Simulation summary

r2SCAN gives TaZn₃ (P6̄m2) a V/N of 15 Å^3/atom. WC gives MgAl₂Se₄ (P4̄2m) an electron band mass of 0.19 mₑ.